r2SCAN+rVV10//rev-vdW-DF2 run on Al(C2H5)3* → Al(C2H5)2* + C2H5* over CoAl(110) terminated by Al and Co, CH2CHCH2 precoverage 2.2 nm⁻², 0.91 nm² cell (remark: the same calculation in rev-vdW-DF2 missed its lab check on clean surfaces' barriers; no saddle, as the path falls straight to the products; the slab's lower magnetic state isn't used; the top lies below the separated reactants or products) finished: energy of the proposed path's top relative to the gas-phase reactant = -1.31 eV